First-principles data

Q: What does B2GP-PLYP-D3(BJ)//ωB97X-D3(BJ) give for the gas-phase ion-pair formation e⁻ + TeMeBr → TeMe⁺ + Br⁻ + e⁻ (remark: not checked against measurements)?
A: The thermochemical threshold energy at 0 K is 7.19 eV.